Computed values

* a-SiO2 with an OH site density of 4.1 sites/nm², bis(hexafluoroacetylacetonato)copper adsorbed on a full inhibitor layer of (dimethylamino)trimethylsilane (bound by SiMe3(NMe2) + H* → SiC3H9* + C2H7N; 2.8 per nm²), 1.45 nm² periodic slab model: r²SCAN+rVV10 (remark: not checked against measurements; crowded by its periodic images; one patch of a glass that a learned potential made; the slab has a lower form) ΔE_ads for the molecularly adsorbed state (negative = stable) -0.87 eV
* a-HfO2 with an OH site density of 6.7 sites/nm², tetrakis(ethylmethylamido)hafnium adsorbed on a full inhibitor layer of ethanol (bound by EtOH + OH* → C2H5O* + H2O; 5.9 per nm²), less one molecule per cell,, 1.19 nm² periodic slab model: optB88-vdW//r²SCAN+rVV10 (remark: not checked against measurements; crowded by its periodic images; one patch of a glass that a learned potential made) ΔE_ads for the molecularly adsorbed state (negative = stable) -1.32 eV
* clean Ru(0001) surface, RuO4 adsorbed on a full inhibitor layer of octylphosphonic acid (bound by OctPO3H2 → PC8H18O3* + ½ H2; 5.7 per nm²), less one molecule per cell,, 1.57 nm² periodic slab model: r²SCAN+rVV10 (remark: not checked against measurements; the adsorbed precursor is ionized, so this holds only at about one per cell; the reference layer relaxed to a lower form) ΔE_ads for the molecularly adsorbed state (negative = stable) -1.30 eV
* clean TiN(100) surface, (cyclopentadienyl)tris(dimethylamido)zirconium adsorbed on a full inhibitor layer of butanethiol (bound by BuSH → C4H9S* + ½ H2; 5.6 per nm²), less one molecule per cell,, 1.78 nm² periodic slab model: rev-vdW-DF2//r²SCAN+rVV10 (remark: not checked against measurements; its electronic state is in doubt; the reference layer relaxed to a lower form) ΔE_ads for the molecularly adsorbed state (negative = stable) -0.54 eV
* bare W(110), HfI4 adsorbed on a full inhibitor layer of aniline (bound by aniline → C6H6N* + ½ H2; 2.7 per nm²), less one molecule per cell,, 1.48 nm² cell: optB88-vdW//r²SCAN+rVV10 (remark: not checked against measurements) ΔE_ads for the molecularly adsorbed state (negative = stable) -2.25 eV